Calculated properties

[r2SCAN + spin-orbit coupling + Boltzmann transport with a constant relaxation time] ZrNbP [Pnma], DFT-r2SCAN optimised structure, b0 < a0 < c0 (remark: the same calculation in r2SCAN missed its lab check on Hall coefficients for a constant mean free path): ordinary RH (B ∥ a, B → 0, 295 K) = -2.75 ×10⁻¹⁰ m³/C, 295 K ordinary Hall coeff. (low field, B along b, − for electrons, + for holes) = -7.86 ×10⁻¹⁰ m³/C, low-field ordinary RH (295 K, H ∥ c) = -8.80 ×10⁻¹⁰ m³/C, directionally averaged low-field Hall coefficient R0 at T = 295 K = -6.47 ×10⁻¹⁰ m³/C
[ωB97M-V without VV10//ωB97X-D3(BJ)] gaseous IrCl3(NH2), name: amidotrichloroiridium: electric dipole moment = 3.46 D
[HSE06] anatase TiO2 [I41/amd], F on O's site next to Mg on Ti's site, in its lowest form at each charge (remark: an unsure charge correction; not checked against measurements): change in defect formation energy at +1.5% volumetric strain under hydrostatic deformation, charge state -1, Fermi level at the VBM = -84 meV, formation enthalpy change of the defect in charge state -1 with +2% equibiaxial strain in the (001) plane, Fermi energy at the valence-band edge = -287 meV, formation energy at +1% strain under [100] uniaxial stress relative to the unstrained crystal, charge state -1, energetically most favourable orientation, Fermi level at the valence band maximum = -73 meV
[HSE06 on r2SCAN geometries] ZnS [F-43m], antiphase boundary on (110), after sliding sideways from the ideal structure, with 2×10²⁰ free electrons per cm³ (remark: not checked against measurements; the cell has little or no gap): planar fault energy = 2521 mJ/m²